Computed values

| Formula | Space group | Method | Formation energy from the elements [eV atom⁻¹] |
|---|---|---|---|
| Cl₇CsNb₂ | Fdd2, No. 43 | r²SCAN+rVV10 | -1.75 |